## La₇BiO₁₂ (lanthanum bismuth oxide) in R-3
r2SCAN with spin-orbit coupling results
relative weight of the Rashba component in the r2SCAN conduction-band-edge spin texture: 0.00 %
valley splitting Δ_v of the valence band edge at the r²SCAN level: 0.000 meV

## Ge1 O32 Ti12 W2 in C2
r2SCAN with spin-orbit coupling results
relative weight of the Rashba component in the r2SCAN conduction-band-edge spin texture: 35 %
fraction of the CBM spin texture along a single axis (r2SCAN): 70 %
overall proportion of CBM spin polarization along one axis from r2SCAN: 69 %
valley splitting Δ_v of the valence band edge at the r²SCAN level: 0.000 meV

## Ca₅Ag₁₂CdTe₁₂ (calcium silver cadmium telluride) in P-31m
r2SCAN with spin-orbit coupling results
relative weight of the Rashba component in the r2SCAN conduction-band-edge spin texture: 0.00 %
valley splitting Δ_v of the valence band edge at the r²SCAN level: 0.000 meV

## K₃In₂AlTe₆ (potassium indium aluminum telluride) in I4/mcm
r2SCAN with spin-orbit coupling results
relative weight of the Rashba component in the r2SCAN conduction-band-edge spin texture: 0.00 %
valley splitting Δ_v of the valence band edge at the r²SCAN level: 0.000 meV